At the r2SCAN+U level, double perovskite La₂CoPtO₆ shows a shear modulus G of 53 GPa and an elastic modulus of 144 GPa. At the r²SCAN level, the (111̄) facet of HfTi₁₂Sn₃O₃₂ (space group C2) shows a specific surface energy of 1.31 J/m^2. At the r²SCAN level, ScHf₄TaGe₄ (space group P4/m) shows a maximum local magnetic moment of 0.15 Bohr magnetons, a μ_0M_s of 0.05 T and a spin polarization ratio at the Fermi energy (absolute value) of 12 %. At the r²SCAN level, the (313̄) facet of Zr₂RhGe₂ (space group C2/m) shows a vacuum work function of 4.15 eV. According to r2SCAN+rVV10, ZrTe₃ (space group P2₁/m) has an energy cost of exfoliation per unit area (ΔE_exf) of 23.9 meV/Å^2. According to r²SCAN, the (100) facet of Sc₃AuN (space group Imma) has a specific surface energy of 1.69 J/m^2. At the r2SCAN+rVV10 level, LaNi₂In₂ (space group C2/m) shows a K_0 of 88 GPa. At the r²SCAN level, Fe₁₀AlB₃ (space group Fm3̄m) shows a V/N of 10.8 Å³/atom.